Calculated properties

formula	space group	functional	average QTAIM atomic volume of Eu [Å3]	average QTAIM atomic volume of Cd [Å3]	average QTAIM atomic volume of Tl [Å3]
cubic CdEu$_{2}$Tl	No. 225	r2SCAN	23.4	34.9	39.9